Q: What does HSE06 give for the neutral silver self-interstitial in Sr$_{5}$Ag$_{3}$ (space group Fmmm) (periodic cell with 32 atoms)?
A: The density of states within about 0.4 eV of the Fermi level is 0.581 states/eV per atom.

Task: estimate the LDA result for the BaAg$_{2}$BSe$_{4}$ (1 0 0) surface (space group I-42m) (10.2 Å thick) (remark: doubtful: it includes the strain energy of another functional's geometry).
Answer: surface energy 0.56 J/m²

Q: What does HSE03 give for the Cs$_{2}$PbSn$_{2}$Te$_{4}$ (0 1 0) surface (space group C2/m) (6.6 Å thick)?
A: The computed smallest direct gap is 1.395 eV.

Task: estimate the r²SCAN result for the Ti$_{3}$NbC$_{2}$N$_{2}$ (11-20) surface (space group R3m) (7.6 Å thick).
Answer: surface energy 3.17 J/m²

Q: What does HSE06 give for a neutral oxygen-site vacancy (next to 4 Ca and 1 Pt) in Ca$_{2}$PtO$_{4}$ (space group Pbam) (periodic cell with 28 atoms)?
A: The mean outward shift of the defect site's first shell of neighbours is -0.002 Å and the largest shift of a host atom is 0.243 Å.

Task: estimate the r²SCAN result for a zirconium dopant on a titanium site in Ti$_{2}$Co$_{3}$Ni (space group R-3m) (on 1 of 8 sublattice sites) (remark: doubtful: the cells may be in different spin or electronic states, so their differences needn't come from the stated change).
Answer: density of states within about 0.4 eV of the Fermi level 0.939 states/eV per atom

Q: What does HSE06 give for a 2D form of AuTlBr$_{4}$ (space group C2/m) (1 monolayer)?
A: The computed band gap is 1.81 eV.

Q: What does LDA give for a sheet of In6TeS2Se3 (space group Cm) (2 layers)?
A: The hole mass (harmonic mean over directions) is 3.662 m_e.

Q: What does PBEsol give for the (110) surface of ScCoCuIn (space group F-43m) (8.8 Å film)?
A: The density of states within about 0.2 eV of the Fermi level is 0.784 states/eV per atom and the largest spin moment on one atom is 0.000 μB.

Task: estimate the r²SCAN result for a neutral strontium-site vacancy in LiSr$_{2}$Fe$_{2}$N$_{3}$ (space group C2/c) (vs. pure elements, 32 atoms/cell).
Answer: formation energy 3.30 eV

Task: estimate the HSE06 result for the Sc$_{2}$MnRh$_{3}$ (1 0 0) surface (space group Cmmm) (8.7 Å thick).
Answer: density of states within about 0.2 eV of the Fermi level 0.335 states/eV per atom, spin polarisation near the Fermi level -14.01 % and largest spin moment on one atom 4.521 μB

Q: What does LDA give for a nanosheet of SnTiHfS6 (space group R3) (1-layer slab) (remark: doubtful)?
A: The electron affinity is 6.24 eV.